HSE run on Lu2ZrO5 (space group Cmcm, orthorhombic) finished: formation energy = -3.64 eV per atom
r²SCAN run on cubic Laves phase LaIr2 finished: formation energy = -0.78 eV per atom
r2SCAN+U+rVV10 run on Mn2CrSbO6 (space group R3) finished: formation energy = -2.04 eV per atom
HSE run on CaCu2O4 (space group I41/a, tetragonal) finished: formation energy = -1.24 eV per atom
r2SCAN+rVV10 run on AgGa5Se8 (space group P-42m) finished: formation energy = -0.64 eV per atom
r²SCAN run on Ni32GaB23 (space group Pm, monoclinic), spin-paired calculation finished: formation energy = -0.27 eV per atom
r²SCAN run on Sc4As3Se (space group Cmmm, orthorhombic) finished: formation energy = -1.70 eV per atom
r²SCAN run on half-Heusler ZrCoSb (space group F-43m, cubic) finished: formation energy = -0.77 eV per atom
r²SCAN run on Ni5Pd3 (space group P4/mmm, tetragonal) finished: formation energy = 0.04 eV per atom
r2SCAN+rVV10 run on Er2Sn2O7 pyrochlore finished: formation energy = -2.94 eV per atom
r²SCAN run on Mg2MnIr5B2 (space group P4/mbm, tetragonal) finished: formation energy = -0.53 eV per atom
PBE0 run on Ag7CuAu8F32 (space group I422) finished: formation energy = -1.18 eV per atom
r2SCAN+U+rVV10 run on MnSnI4 (space group P2/c, monoclinic) finished: formation energy = -0.68 eV per atom
r²SCAN run on Y2O2(O2) (space group C2/m, monoclinic) finished: formation energy = -3.23 eV per atom
r2SCAN+rVV10 run on Y3MgIn2 (space group Cmmm, orthorhombic) finished: formation energy = -0.50 eV per atom
r²SCAN run on Cd8Zn3OsTe12 (space group P1, triclinic) finished: formation energy = -0.39 eV per atom
r²SCAN run on Ag16Ga8Al8OSe31 (space group P1, triclinic) finished: formation energy = -0.66 eV per atom
r²SCAN run on MgTi3O (space group Cmcm, orthorhombic) finished: formation energy = -1.07 eV per atom
r²SCAN run on HfMn6Ga2Sn4 (space group P6/mmm, hexagonal) finished: formation energy = -0.15 eV per atom
r²SCAN run on Nowotny–Juza LiZnAs finished: formation energy = -0.63 eV per atom
r²SCAN run on ZrNiAu (space group I4mm, tetragonal) finished: formation energy = -0.52 eV per atom
r²SCAN run on wadeite-type K2TiSi3O9 finished: formation energy = -2.97 eV per atom [experiment: formation enthalpy -4395.1 kJ/mol (wadeite, 298 K, drop-solution calorimetry)]
HSE run on NaSCN (space group Pnma) finished: formation energy = -0.37 eV per atom [experiment: formation enthalpy -41.73 kcal/mol (thiocyanate, 298 K)]
r2SCAN+rVV10 run on CuAu-I ordered InGaAs2 (space group P-4m2) finished: formation energy = -0.38 eV per atom